1. ordered Al₀.₅Ga₀.₅P₀.₂₅As₀.₇₅ (R3m): DFT-PBEsol (remark: doubtful) effective mass of electrons 0.08 m0
2. ordered W₀.₂₅Mo₀.₇₅Se₃ (Pm): r2SCAN+rVV10 (remark: doubtful) effective mass of electrons 0.79 m0
3. zinc gallium sulfide (Fd3̄m): DFT-PBEsol effective mass of electrons 0.44 m0
4. Mg2Zn3S5 (R3m), -1.5% biaxial strain in the (0001) plane: DFT-PBE effective mass of electrons 0.20 m0
5. ordered Na₀.₅Li₀.₅AlO₂ (Pc): DFT-PBE effective mass of electrons 0.45 m0
6. Tl₃AsS₃ (R3m), +4.5% shear strain between [0001] and [11-20]: DFT-PBE effective mass of electrons 0.33 m0
7. LuSi2NbO8 (I-4m2): SCAN (remark: doubtful) effective mass of electrons 2.29 m0
8. hafnium(IV) silicate (P2), -1.5% uniaxial strain along [010]: DFT-r2SCAN effective mass of electrons 0.60 m0
9. ordered Ga₀.₈Al₀.₂P₀.₈As₀.₂ (Imm2), +1.6% biaxial strain in the (001) plane: DFT-PBEsol effective mass of electrons 0.31 m0
10. HgNa₂I₄ (I4̄): MS2 effective mass of electrons 0.57 m0
11. SnS, sheet, +1.5% biaxial strain in its plane: DFT (LDA) effective mass of electrons 0.17 m0
12. dibarium stannate (Pnma): DFT-r2SCAN effective mass of electrons 0.43 m0